First-principles data

rhombohedral Sc₂AgZn₁₆ [R3m, no. 160] by r2SCAN → Bader volume averaged over Sc sites 12.9 Å3, Bader volume averaged over Ag sites 18.7 Å3, Bader volume averaged over Zn sites 15.1 Å3
tetragonal Sc₅Co₂Sb [I4/mcm, no. 140] by r2SCAN → Bader volume averaged over Sc sites 13.5 Å3, Bader volume averaged over Co sites 26.1 Å3, Bader volume averaged over Sb sites 41.9 Å3
rhombohedral La₂Ag₂Zn₁₅ [R3̄m, no. 166] by r2SCAN → Bader volume averaged over La sites 22.3 Å3, Bader volume averaged over Ag sites 18.6 Å3, Bader volume averaged over Zn sites 15.6 Å3
rhombohedral Pd₅Ag₂ [R3̄m, no. 166] by r2SCAN → Bader volume averaged over Pd sites 15.8 Å3, Bader volume averaged over Ag sites 15.3 Å3